Computed values

formula; system; functional; remark; initial-state O 1s binding-energy shift (relative to its element's mean in the defect-free film) [eV]; initial-state O 1s binding-energy shift (relative to the same atom without the defect) [eV]
amorphous indium gallium zinc oxide with an atomic ratio of In:Ga:Zn = 3:2:1; "O atom (bonded to 3 In and 1 Zn; 3.38 Å from the defect) at an O vacancy holding one H (charge -1; as H on metal; the missing O was bonded to 3 In and 1 Ga; nearest metals Ga at 1.6 Å, In at 1.7 Å, In at 2.3 Å, In at 2.5 Å and Ga at 3.7 Å)"; r²SCAN; "not checked against measurements; a learned potential made the glass; it may ionize in a larger cell; metals trap two of the electrons, and in HSE06 such forms are almost never as stable as charge +1; without the cell's charged background, about 0.2 eV higher per unit of positive charge; with the core hole its sign may differ"; -0.28; -0.01